Calculated properties

[MS0] Y2Ag2Sn (P4/mbm) (remark: doubtful: it includes the strain energy of another functional's geometry): heat of formation = -0.58 eV per atom